The (100) face of α-YC2 (3.6 Å thick film) was studied in r²SCAN, where its average nearest-neighbor distance equals 1.681 Å, its slab thickness between the outermost nuclei equals 2.062 Å and its shortest interatomic distance equals 1.297 Å.

Within GGA-PBEsol, the (11-20) surface of MgZnSe2 (space group R3m) (6.1 Å film) is found to have an average nearest-neighbor distance of 2.432 Å, a slab thickness between the outermost nuclei of 4.482 Å and a shortest interatomic distance of 2.371 Å.

The (11-20) face of NiAuSn2 (space group P-3m1, #164) (4.2 Å thick film) was studied in GGA-PBE, where its average nearest-neighbor distance equals 2.586 Å, its slab thickness between the outermost nuclei equals 2.903 Å and its shortest interatomic distance equals 2.556 Å.

A thin (001)-oriented layer of Co3Se4 (ca. 11 Å thick, outermost selenium exchanged for tellurium) was studied in GGA-PBEsol, where its average nearest-neighbor distance equals 2.303 Å, its vertical distance between the top and bottom atoms equals 10.27 Å and its distance from a substituent to the closest unsubstituted atom of the slab equals 2.418 Å.

Within GGA-PBEsol, a (100) film of NbWSi4 (about 8 Å thick ({001} on the underlying tetragonal axes), with Al for the outermost Si) is found to have an average nearest-neighbor distance of 2.608 Å, a vertical distance between the top and bottom atoms of 6.668 Å and a distance from a substituent to the closest unsubstituted atom of the slab of 2.627 Å.

The (11-20) face of MoSiC2 (space group R3m, #160) (6.2 Å thick film) was studied in GGA-PBE, where its average nearest-neighbor distance equals 1.883 Å, its slab thickness between the outermost nuclei equals 4.846 Å and its shortest interatomic distance equals 1.811 Å.

The (11-20) face of TaNbC2 (space group P-6m2, #187) (6.1 Å thick film) was studied in GGA-PBE, where its average nearest-neighbor distance equals 2.112 Å, its slab thickness between the outermost nuclei equals 4.450 Å and its shortest interatomic distance equals 2.033 Å.

Within GGA-PBEsol, the (001) face of Pt3Pd2 (space group C2/m, #12) (8.7 Å thick film) is found to have an average nearest-neighbor distance of 2.676 Å, a slab thickness between the outermost nuclei of 7.616 Å and a shortest interatomic distance of 2.656 Å.

The (010) surface of WMo (space group Cmmm) (11.1 Å film) was studied in GGA-PBEsol, where its average nearest-neighbor distance equals 2.662 Å, its slab thickness between the outermost nuclei equals 8.729 Å and its shortest interatomic distance equals 2.646 Å.

The (100) face of HfSiS (space group P4/nmm, #129) (3.5 Å thick film) was studied in GGA-PBEsol, where its average nearest-neighbor distance equals 2.421 Å, its slab thickness between the outermost nuclei equals 3.052 Å and its shortest interatomic distance equals 2.305 Å.

The (10-10) face of Ta2VC3 (space group P-3m1, #164) (8.1 Å thick film) was studied in GGA-PBE, where its average nearest-neighbor distance equals 2.037 Å, its slab thickness between the outermost nuclei equals 6.777 Å and its shortest interatomic distance equals 1.941 Å.

The (0001) surface of NbMo2 (space group P-3m1) (8.4 Å film) was studied in GGA-PBE, where its average nearest-neighbor distance equals 2.612 Å, its slab thickness between the outermost nuclei equals 6.875 Å and its shortest interatomic distance equals 2.466 Å.